Computed values

We ran r2SCAN meta-GGA on a (11-20) surface slab of YMg2As2 (about 11 Å thick (on the ordered crystal's own axes), with Cd for the outermost Mg) and found that its density of states within about 0.2 eV of the Fermi energy is 0.297 states/eV per atom.

When the (110) surface of Ru3Nb2Y (P4/mmm) (4.4 Å film) is calculated with HSE06 hybrid DFT, the density of states within about 0.2 eV of the Fermi energy is 0.534 states/eV per atom.

When the (100) surface of RhAs (Pnma) (11.2 Å film) is calculated with TM, the density of states within about 0.2 eV of the Fermi energy is 0.631 states/eV per atom.

We ran DFT-LDA on the (001) surface of Sn2In (I4/mmm) (14.7 Å film) (remark: doubtful) and found that its density of states within about 0.2 eV of the Fermi energy is 0.635 states/eV per atom.

We ran r2SCAN meta-GGA on the (010) surface of W2Ta3C5 (Immm) (8.8 Å film) and found that its density of states within about 0.2 eV of the Fermi energy is 0.349 states/eV per atom.

We ran r2SCAN meta-GGA on the (001) surface of Sn2Au3Ge2 (C2/m) (6.2 Å film) and found that its density of states within about 0.2 eV of the Fermi energy is 0.481 states/eV per atom.

We ran HSE06 hybrid DFT on TiTaNbIr (F-43m) and found that its density of states within about 0.2 eV of the Fermi energy is 0.687 states/eV per atom and its avg. Fermi velocity v_F is 4.149 10⁵ m/s.

When a (100) surface slab of SnPd2Ca (about 8 Å thick (on the ordered crystal's own axes), with Al for the outermost Sn) is calculated with r2SCAN meta-GGA, the density of states within about 0.2 eV of the Fermi energy is 0.452 states/eV per atom.